crystal  functional  remark  result
Ru(CH2CHCHCH2)(CO)3* fragmentation step giving Ru(CO)3* + CH2CHCHCH2* on an Ru(0001) slab  harmonic transition-state theory on RPBE//rev-vdW-DF2  -  log10(k_f/s⁻¹) at 200 °C 10.1; log10(k_f/s⁻¹) at 300 °C 10.6; log10(k_f/s⁻¹) at 400 °C 11.0; log10 k_b (s⁻¹ per site, unit coverages) at 300 °C 8.5; log10 of the reaction probability per gas-surface collision at 300 °C 0.0
the reaction CH2CHO* → CH2CO* + H* on Mo(110)  harmonic transition-state theory on optB88-vdW//rev-vdW-DF2  the same calculation in rev-vdW-DF2 missed its lab check on barriers  log10(k_f/s⁻¹) at 200 °C 8.1; log10(k_f/s⁻¹) at 300 °C 9.0; log10(k_f/s⁻¹) at 400 °C 9.7; log10 k_b (s⁻¹ per site, unit coverages) at 300 °C 5.5
cyclo[CH(O)CH2CH2CHCHCH2CH2CH]* → cyclo[CCH2CH2CH(O)CHCH2CH2CH]* + H* on Rh(111)  harmonic transition-state theory on r2SCAN+rVV10//rev-vdW-DF2  the same calculation in rev-vdW-DF2 missed its lab check on barriers; the slab's lower magnetic state isn't used  log10(k_f/s⁻¹) at 200 °C 11.7; log10(k_f/s⁻¹) at 300 °C 11.9; log10(k_f/s⁻¹) at 400 °C 12.1; log10 k_b (s⁻¹ per site, unit coverages) at 300 °C 6.1
the reaction cyclo[CCCHCHCH]* → CHCHCHCC* on Al-terminated RuAl(100)  harmonic transition-state theory on rev-vdW-DF2  this method missed its lab check on barriers  log10(k_f/s⁻¹) at 200 °C -5.1; log10(k_f/s⁻¹) at 300 °C -1.9; log10(k_f/s⁻¹) at 400 °C 0.4; log10 k_r (s⁻¹) for the reverse reaction at 300 °C 9.4
CH3C(O)NCH2* + O* → CH3C(O)NCH* + OH* step on the (0001) surface of Co  harmonic transition-state theory on r2SCAN+rVV10//rev-vdW-DF2  the same calculation in rev-vdW-DF2 missed its lab check on barriers  log10(k_f/s⁻¹) at 200 °C, per site at unit coverages 4.9; log10(k_f/s⁻¹) at 300 °C, per site at unit coverages 6.3; log10(k_f/s⁻¹) at 400 °C, per site at unit coverages 7.4; log10 k_b (s⁻¹ per site, unit coverages) at 300 °C 5.8
reaction AlH2(Cp)* → AlH(Cp)* + H* on Al-terminated Al3Ti(110)  harmonic transition-state theory on optB88-vdW//rev-vdW-DF2  the same calculation in rev-vdW-DF2 missed its lab check on barriers  log10(k_f/s⁻¹) at 200 °C 8.7; log10(k_f/s⁻¹) at 300 °C 9.6; log10(k_f/s⁻¹) at 400 °C 10.2; log10 k_b (s⁻¹ per site, unit coverages) at 300 °C 10.6; log10 of the reaction probability per gas-surface collision at 300 °C 0.0
dissociation of adsorbed CHCH2CH2C into adsorbed CCH2CH2C and H on Ir(211)  harmonic transition-state theory on optB88-vdW//rev-vdW-DF2  the same calculation in rev-vdW-DF2 missed its lab check on barriers  log10(k_f/s⁻¹) at 200 °C 10.0; log10(k_f/s⁻¹) at 300 °C 10.5; log10(k_f/s⁻¹) at 400 °C 10.9; log10 k_b (s⁻¹ per site, unit coverages) at 300 °C 5.9
dissociation of adsorbed NH into adsorbed H and N on Al/Ir-terminated IrAl(110)  harmonic transition-state theory on optB88-vdW//rev-vdW-DF2  the same calculation in rev-vdW-DF2 missed its lab check on barriers  log10(k_f/s⁻¹) at 200 °C -1.9; log10(k_f/s⁻¹) at 300 °C 0.8; log10(k_f/s⁻¹) at 400 °C 2.7; log10 k_b (s⁻¹ per site, unit coverages) at 300 °C 2.6